Computed values

## ordered NiGe₀.₅Si₀.₅ (P2₁/m, monoclinic)
PBEsol results
V/N: 12.5 Å³ per atom

## NiSi2 (Fm-3m), +0.75% biaxial strain in the (001) plane
PBE results
minimum optical phonon frequency ω_min at the Γ point (imaginary modes negative): 292.9 cm^-1